First-principles data

rev-vdW-DF2 with HSE06 band edges run on rhombohedral LaAlO3 (R-3c), Bi on Al's site, with the pure elements as reservoirs (remark: not checked against measurements) finished: defect formation energy at mid-gap = 9.69 eV, thermodynamically stable charge state at EF = E_VBM + Eg/2 = 1 e
rev-vdW-DF2 with HSE06 band edges run on rhombohedral PZT 50/50 (No. 160), vanadium substitutional on titanium, using elemental reference phases for the atomic chemical potentials (remark: not checked against measurements) finished: defect formation energy at mid-gap = 2.14 eV, thermodynamically stable charge state at EF = E_VBM + Eg/2 = 1 e
HSE06 run on cubic SrTiO3 (Pm-3m), interstitial Pt, with the pure elements as reservoirs (remark: a lower state may be missing; a hybrid suits this metal reservoir poorly; not checked against measurements) finished: defect formation energy at mid-gap = 2.98 eV, thermodynamically stable charge state at EF = E_VBM + Eg/2 = 2 e, formation energy in the +4 charge state with the Fermi level at the valence band maximum = -1.06 eV, formation energy in the +3 charge state with the Fermi level at the valence band maximum = -0.84 eV, formation energy in the +2 charge state with the Fermi level at the valence band maximum = -0.35 eV
rev-vdW-DF2 with HSE06 band edges run on GaAlSb2 (P-4m2), Li on Ga's site, an ordered alloy, with the pure elements as reservoirs (remark: not checked against measurements) finished: defect formation energy at mid-gap = 0.42 eV, thermodynamically stable charge state at EF = E_VBM + Eg/2 = -2 e
rev-vdW-DF2 with HSE06 band edges run on cubic ordered Mg0.25Zn0.75Se (No. 215), interstitial boron (B_i), ordered compound, μi set to the pure elements (remark: a lower state may be missing; not checked against measurements) finished: defect formation energy at mid-gap = 3.58 eV, thermodynamically stable charge state at EF = E_VBM + Eg/2 = 1 e
r2SCAN with HSE06 band edges run on tetragonal hafnium dioxide (No. 137), lithium substitutional on hafnium (LiHf), using elemental reference phases for the atomic chemical potentials (remark: not converged with the cell's size; not checked against measurements) finished: defect formation energy at mid-gap = 5.39 eV, thermodynamically stable charge state at EF = E_VBM + Eg/2 = -3 e
r2SCAN with HSE06 band edges run on luzonite Ga0.75Al0.25As, erbium substitutional on gallium (ErGa), ordered compound, μi set to the pure elements (remark: the guest's 4f shell is frozen; not checked against measurements) finished: defect formation energy at mid-gap = -0.50 eV, thermodynamically stable charge state at EF = E_VBM + Eg/2 = 0.00 e
r2SCAN+rVV10 with HSE06 band edges run on galena (PbS) (Fm-3m), Bi on Pb's site, with the pure elements as reservoirs (remark: not checked against measurements) finished: defect formation energy at mid-gap = 0.60 eV, thermodynamically stable charge state at EF = E_VBM + Eg/2 = 1 e
r2SCAN with HSE06 band edges run on zircon-type ZrSiO4, zinc substitutional on silicon (ZnSi), using elemental reference phases for the atomic chemical potentials (remark: not checked against measurements) finished: defect formation energy at mid-gap = 6.34 eV, thermodynamically stable charge state at EF = E_VBM + Eg/2 = -2 e
HSE06 run on cubic ordered Mg0.75Cd0.25Te (No. 215), aluminum substitutional on magnesium (AlMg), ordered compound, μi set to the pure elements (remark: not checked against measurements) finished: defect formation energy at mid-gap = 1.00 eV, thermodynamically stable charge state at EF = E_VBM + Eg/2 = 1 e, formation energy in the +1 charge state with the Fermi level at the valence band maximum = -0.37 eV, formation energy in the -1 charge state with the Fermi level at the valence band maximum = 4.88 eV
HSE06 run on tetragonal ordered Mg0.5Zn0.5Se (No. 115), iridium substitutional on zinc (IrZn), ordered compound, μi set to the pure elements (remark: a hybrid suits this metal reservoir poorly; not checked against measurements) finished: defect formation energy at mid-gap = 3.45 eV, thermodynamically stable charge state at EF = E_VBM + Eg/2 = 0.00 e, formation energy in the +2 charge state with the Fermi level at the valence band maximum = 2.20 eV, formation energy in the +1 charge state with the Fermi level at the valence band maximum = 2.48 eV, formation energy in the 0 charge state with the Fermi level at the valence band maximum = 3.45 eV, formation energy in the -1 charge state with the Fermi level at the valence band maximum = 5.86 eV
HSE06 run on cubic ordered Mg0.125Zn0.875Se (No. 216), indium substitutional on zinc (InZn), ordered alloy, 4b site with 4 Se nearest neighbors at an average distance of 2.47 Å, chemical potentials set to those of the pure elements (remark: not checked against measurements) finished: defect formation energy at mid-gap = 0.50 eV, thermodynamically stable charge state at EF = E_VBM + Eg/2 = 1 e, formation energy in the +1 charge state with the Fermi level at the valence band maximum = -0.75 eV
rev-vdW-DF2 with HSE06 band edges run on cubic ordered AlSb0.75As0.25 (No. 215), chromium substitutional on aluminum (CrAl), ordered compound, μi set to the pure elements (remark: not checked against measurements) finished: defect formation energy at mid-gap = 1.96 eV, thermodynamically stable charge state at EF = E_VBM + Eg/2 = 0.00 e
HSE06 run on orthorhombic silicon carbodiimide nitride (No. 41), sodium substitutional on silicon (NaSi), using elemental reference phases for the atomic chemical potentials (remark: not checked against measurements) finished: defect formation energy at mid-gap = 6.17 eV, thermodynamically stable charge state at EF = E_VBM + Eg/2 = -3 e, formation energy in the +3 charge state with the Fermi level at the valence band maximum = 4.48 eV, formation energy in the 0 charge state with the Fermi level at the valence band maximum = 7.99 eV, formation energy in the -1 charge state with the Fermi level at the valence band maximum = 9.68 eV, formation energy in the -3 charge state with the Fermi level at the valence band maximum = 14.84 eV
rev-vdW-DF2 with HSE06 band edges run on Al7BN8 (Cm), interstitial Cr, an ordered alloy, with the pure elements as reservoirs (remark: a lower state may be missing; not checked against measurements) finished: defect formation energy at mid-gap = 3.94 eV, thermodynamically stable charge state at EF = E_VBM + Eg/2 = 1 e
r2SCAN with HSE06 band edges run on magnesium aluminum oxide spinel, yttrium substitutional on aluminum (YAl), using elemental reference phases for the atomic chemical potentials (remark: not converged with the cell's size; not checked against measurements) finished: defect formation energy at mid-gap = 0.83 eV, thermodynamically stable charge state at EF = E_VBM + Eg/2 = 0.00 e
rev-vdW-DF2 with HSE06 band edges run on 2H-molybdenum diselenide (No. 194), bismuth substitutional on selenium (BiSe), using elemental reference phases for the atomic chemical potentials (remark: not checked against measurements) finished: defect formation energy at mid-gap = 1.86 eV, thermodynamically stable charge state at EF = E_VBM + Eg/2 = -1 e
rev-vdW-DF2 with HSE06 band edges run on α-germanium monoselenide (No. 62), niobium substitutional on germanium (NbGe), using elemental reference phases for the atomic chemical potentials (remark: not checked against measurements) finished: defect formation energy at mid-gap = 0.90 eV, thermodynamically stable charge state at EF = E_VBM + Eg/2 = 1 e
rev-vdW-DF2 with HSE06 band edges run on 1T-hafnium disulphide (No. 164), interstitial nickel (Ni_i), using elemental reference phases for the atomic chemical potentials (remark: a lower state may be missing; not checked against measurements) finished: defect formation energy at mid-gap = -0.24 eV, thermodynamically stable charge state at EF = E_VBM + Eg/2 = 0.00 e
rev-vdW-DF2 with HSE06 band edges run on cubic calcium fluoride (No. 225), interstitial platinum (Pt_i), using elemental reference phases for the atomic chemical potentials (remark: a lower state may be missing; not checked against measurements) finished: defect formation energy at mid-gap = 6.60 eV, thermodynamically stable charge state at EF = E_VBM + Eg/2 = 0.00 e
HSE06 run on cubic ordered In0.25Al0.75P (No. 215), cerium substitutional on indium (CeIn), ordered compound, μi set to the pure elements (remark: a hybrid suits this metal reservoir poorly; not checked against measurements) finished: defect formation energy at mid-gap = -1.06 eV, thermodynamically stable charge state at EF = E_VBM + Eg/2 = 0.00 e, formation energy in the +1 charge state with the Fermi level at the valence band maximum = -1.07 eV, formation energy in the 0 charge state with the Fermi level at the valence band maximum = -1.06 eV
r2SCAN with HSE06 band edges run on tetragonal ordered In0.5Al0.5P (No. 115), interstitial chromium (Cr_i), using elemental reference phases for the atomic chemical potentials (remark: a lower state may be missing; not checked against measurements) finished: defect formation energy at mid-gap = 1.45 eV, thermodynamically stable charge state at EF = E_VBM + Eg/2 = 1 e
HSE06 run on MgZnO2 (Pmc21), Ru on Zn's site, an ordered alloy, with the pure elements as reservoirs (remark: a hybrid suits this metal reservoir poorly; not checked against measurements) finished: defect formation energy at mid-gap = 3.21 eV, thermodynamically stable charge state at EF = E_VBM + Eg/2 = 2 e, formation energy in the +3 charge state with the Fermi level at the valence band maximum = -1.04 eV, formation energy in the +2 charge state with the Fermi level at the valence band maximum = -0.66 eV, formation energy in the +1 charge state with the Fermi level at the valence band maximum = 1.29 eV, formation energy in the 0 charge state with the Fermi level at the valence band maximum = 3.90 eV
rev-vdW-DF2 with HSE06 band edges run on LiNbO3-type lithium tantalate, cobalt substitutional on lithium (CoLi), using elemental reference phases for the atomic chemical potentials (remark: not checked against measurements) finished: defect formation energy at mid-gap = 2.64 eV, thermodynamically stable charge state at EF = E_VBM + Eg/2 = 2 e
HSE06 run on AlSb (F-43m), K on Al's site, with the pure elements as reservoirs (remark: not checked against measurements) finished: defect formation energy at mid-gap = 2.57 eV, thermodynamically stable charge state at EF = E_VBM + Eg/2 = -1 e, formation energy in the -1 charge state with the Fermi level at the valence band maximum = 3.45 eV, formation energy in the -2 charge state with the Fermi level at the valence band maximum = 4.40 eV
HSE06 run on cubic ordered Ga0.75Al0.25P (No. 215), cerium substitutional on gallium (CeGa), ordered compound, μi set to the pure elements (remark: a hybrid suits this metal reservoir poorly; not checked against measurements) finished: defect formation energy at mid-gap = -0.25 eV, thermodynamically stable charge state at EF = E_VBM + Eg/2 = 0.00 e, formation energy in the 0 charge state with the Fermi level at the valence band maximum = -0.25 eV
r2SCAN with HSE06 band edges run on YAl3N4 (Cm), Re on Al's site, an ordered alloy, on the 2a site with 4 N neighbours at a mean 1.96 Å, with the pure elements as reservoirs (remark: not checked against measurements) finished: defect formation energy at mid-gap = 4.41 eV, thermodynamically stable charge state at EF = E_VBM + Eg/2 = 2 e
rev-vdW-DF2 with HSE06 band edges run on tetragonal PbTiO3 (P4mm), Au on Ti's site, with the pure elements as reservoirs (remark: not checked against measurements) finished: defect formation energy at mid-gap = 9.11 eV, thermodynamically stable charge state at EF = E_VBM + Eg/2 = -3 e
rev-vdW-DF2 with HSE06 band edges run on orthorhombic lead zirconium oxide, interstitial arsenic (As_i), using elemental reference phases for the atomic chemical potentials (remark: a lower state may be missing; not checked against measurements) finished: defect formation energy at mid-gap = 3.08 eV, thermodynamically stable charge state at EF = E_VBM + Eg/2 = 3 e
r2SCAN+rVV10 with HSE06 band edges run on cubic ordered In0.75Al0.25As (No. 215), bismuth substitutional on arsenic (BiAs), ordered compound, μi set to the pure elements (remark: not checked against measurements) finished: defect formation energy at mid-gap = 1.14 eV, thermodynamically stable charge state at EF = E_VBM + Eg/2 = 0.00 e
rev-vdW-DF2 with HSE06 band edges run on 3R-MoS2 (R3m), interstitial K, with the pure elements as reservoirs (remark: a lower state may be missing; not converged with the cell's size; not checked against measurements) finished: defect formation energy at mid-gap = 1.13 eV, thermodynamically stable charge state at EF = E_VBM + Eg/2 = 1 e
r2SCAN with HSE06 band edges run on ferroelectric LN (No. 161), bismuth substitutional on niobium (BiNb), using elemental reference phases for the atomic chemical potentials (remark: not checked against measurements) finished: defect formation energy at mid-gap = 7.56 eV, thermodynamically stable charge state at EF = E_VBM + Eg/2 = 0.00 e